gadolinium nickel oxide GdNi₇O₁₂ (space group Im3̄); r2SCAN+U; bulk modulus B: 204 GPa
beta-Al₂Te₃ (space group P2₁/c); an optimally tuned hybrid with spin-orbit coupling; calculated energy band gap: 2.85 eV; vs lab value: Al2Te3 (phase not stated): band gap = 2.5 eV
calcium scandium telluride CaSc₂Te₄ (space group P2/m); r2SCAN+rVV10; formation energy from the elements: -1.56 eV/atom
Hg₂CdSeS₂ (space group Cmc2₁); G0W0 with spin-orbit coupling; calculated energy band gap: 0.63 eV
lanthanum gallium germanide La₃Ga₄Ge₄ (space group Immm), (114) facet; r2SCAN+rVV10; γ_surf: 0.81 J/m2
Zr₁₃Zn₂ intermetallic (space group P1̄), (221) facet; r2SCAN meta-GGA (remark: perhaps lowered by a distortion); γ_surf: 1.68 J/m2
WRu2 (space group Cmcm); r2SCAN meta-GGA; density ρ: 14.94 g/cm3; E_compound − E_competing phases: 102 meV atom⁻¹; atomisation energy per atom: 6.80 eV/atom; density of states at the Fermi level: 0.94 per eV per atom
RhGa5 (space group I4/mcm); r2SCAN meta-GGA; density ρ: 7.49 g/cm3; E_compound − E_competing phases: 1 meV atom⁻¹; atomisation energy per atom: 3.59 eV/atom; density of states at the Fermi level: 0.37 per eV per atom